Computed values

Q: What does PET-OMAD-S (machine-learned potential) give for Mg3HgS3Se (R3m)?
A: The formation enthalpy is -1.1 eV atom⁻¹.

Task: estimate the HSE result for Al2Rh3La (P6/mmm).
Answer: formation enthalpy -1.1 eV atom⁻¹

Task: estimate the rev-vdW-DF2 result for Pb4SSe3 (R-3m) (remark: doubtful: it includes the strain energy of another functional's geometry).
Answer: formation enthalpy -0.6 eV atom⁻¹

Task: estimate the r2SCAN+rVV10 result for In4RbI5 (I4/m).
Answer: formation enthalpy -0.9 eV atom⁻¹

Q: What does MS-PBEl give for In3BP3As (Cm) (remark: doubtful: it includes the strain energy of another functional's geometry)?
A: The formation enthalpy is 0.0 eV atom⁻¹.

Task: estimate the GGA-PBEsol result for In2AlSb3 (C2221).
Answer: formation enthalpy -0.1 eV atom⁻¹

Task: estimate the RPA@r2SCAN result for PtNi2Al (I-4m2) (remark: doubtful: it includes the strain energy of another functional's geometry).
Answer: formation enthalpy -0.5 eV atom⁻¹

Task: estimate the RPA@r2SCAN result for PtRh (R-3m).
Answer: formation enthalpy 0.0 eV atom⁻¹